First-principles data

Calculations on Al6Cu2Ni3Co (space group Amm2, orthorhombic) with SOGGA yield a N(E) within ~0.4 eV of EF of 0.391 states/eV per atom.
With r2SCAN, we obtain for a Ta substitutional on Y (Ta_Y) (next to 3 As, 2 Bi and 1 Se) in BiY4As2Se (space group P2/m, monoclinic) (1/16 substitution) a N(E) within ~0.4 eV of EF of 0.292 states/eV per atom.